## bare anatase TiO2(101), surface Ti atom (bonded to 5 O, and to I of the adsorbate; 0.8 Å below the adsorbate-free surface's top heavy atom; one of 3 alike) beside intact adsorbed HfI4, coverage 0.86 per nm²
r²SCAN ΔSCF on r²SCAN+rVV10 geometries results
remark: its lab check passed, but had no case like this; its calibration, in a metal, may not carry over; less sure, as electrons probably drifted into a level that the hole pulls down; less sure for a transition metal in a compound
core-level Ti 2p3/2 binding energy (from the vacuum level of the adsorbate-free surface, calibrated to one measured line): 462.93 eV